First-principles data

1. Fe3IrSi4 [R3]: LAK (remark: doubtful: it includes the strain energy of another functional's geometry) energy of formation -0.14 eV per atom